Crystal & System & Method & Remark & Distance from Hf to its nearest bonded O neighbour [Å] & d_max(Hf–O) [Å] & Surface–adsorbate Hf–O bond length [Å] \\
\hline
clean (001) face of HfO2 in the monoclinic phase & surface Hf atom (bonded to 5 O, and to O of the adsorbate; 1.3 Å below the adsorbate-free surface's top heavy atom) beside intact adsorbed Mo(CO)6, areal coverage of 0.95 per square nanometer & r2SCAN+rVV10 & the surface is metastable, as it has a lower form; a bond of the surface opens & 1.99 & 2.20 & 2.09 \\